| Crystal | Symmetry | Case | Theory | Remark | Result |
|---|---|---|---|---|---|
| CuTa | - | thin film exposing the (101) face, about 10 Å thick ({221} on the underlying cubic axes), with Ag for the outermost Cu | DFT-PBEsol | - | N(E) within ~0.2 eV of EF 0.758 states/eV per atom |
| HfSb2ScTi2(100) surface | #107 | 7.9 Å film | r2SCAN+SOC | - | N(E) within ~0.2 eV of EF 1.230 states/eV per atom |
| Ir4Mo5Rh(110) surface | #123 | 5.8 Å film | DFT-PBEsol | - | N(E) within ~0.2 eV of EF 1.134 states/eV per atom |
| Co3Ni(11-20) surface | #166 | 7.3 Å film | DFT-PBEsol | - | N(E) within ~0.2 eV of EF 1.157 states/eV per atom; spin polarization near EF -76.15 %; largest atomic spin magnetic moment 1.897 μB |
| IrGaGe2 | Cmcm | - | DFT-PBEsol | - | N(E) within ~0.2 eV of EF 0.216 states/eV per atom; G_Hill 63.75 GPa; VRH-averaged elastic modulus E 166.2 GPa; Poisson's ratio νH in the Hill approximation 0.304; longitudinal wave velocity of the polycrystalline aggregate 4.676 km/s; aggregate shear-wave velocity VS 2.483 km/s |
| Nb5Cu | P4/mmm | - | DFT (LDA) | - | N(E) within ~0.2 eV of EF 1.012 states/eV per atom |
| AgMg3Sr4(110) surface | #123 | 5.7 Å film | DFT (LDA) | doubtful | N(E) within ~0.2 eV of EF 0.760 states/eV per atom |
| Hf4C3 | R-3m | (10-11) surface, 5.6 Å film | DFT-r2SCAN | - | N(E) within ~0.2 eV of EF 0.636 states/eV per atom |
| BaSrPt2Ga2 | P-3m1 | - | OFR2 | - | N(E) within ~0.2 eV of EF 0.562 states/eV per atom |
| IrPdZnSn | I-4m2 | (100) surface, 8.3 Å film | DFT-HSE06 | doubtful | N(E) within ~0.2 eV of EF 0.344 states/eV per atom |
| C3Cr2Y2(010) surface | #12 | 8.4 Å film | DFT-PBEsol | - | N(E) within ~0.2 eV of EF 0.625 states/eV per atom |
| L12 AgCu3 | Pm-3m | - | MS-B86bl | - | N(E) within ~0.2 eV of EF 0.308 states/eV per atom |